When a Zn atom (in C2H5Zn; bonded to C, and to 2 O of the surface) of reacted ZnEt2 (split into C2H5Zn (on O) and C2H5 (on In)) on bare amorphous InGaZnO4 substrate (at a coverage of 0.86/nm²) is calculated with HSE06 ΔSCF on r2SCAN+rVV10 geometries (remark: its lab check passed, but had no case like this; one small patch, and a learned potential made the glass; other products may be lower), the binding energy offset of the zinc 2p3/2 photoemission peak from the substrate's own peak is -0.04 eV.